[optB88-vdW//rev-vdW-DF2] *Ru(CO)₂ → *Ru(CO) + *CO on the Al-terminated (100) facet of RuAl (remark: the same calculation in rev-vdW-DF2 missed its lab check): activation barrier from the adsorbed reactant = 1.98 eV